{"compound": "tetragonal Ta3Lu2N4", "space_group": "I4/mmm, no. 139", "method": "DFT-r2SCAN", "ΔEf [eV/atom]": -1.41}